At the PBEsol level, Br substituting for O (site 2 of 3) in SrLaAlO4 (space group I4mm) (1 in 20) shows an a-axis lattice constant of 3.770 Å, a cell length c of 12.84 Å, a mean shortest interatomic distance from the doping site of 2.541 Å and a volume change per atom of 4.132 %.

According to PBE, PtNiSi₂ (space group Pmc2₁, no. 26) has an a-axis lattice constant of 3.478 Å, a b of 5.855 Å, a cell length c of 5.407 Å, a crystal density of 9.350 g/cm3, a mean nearest-neighbour distance of 2.338 Å and a minimum nearest-neighbour distance of 2.319 Å.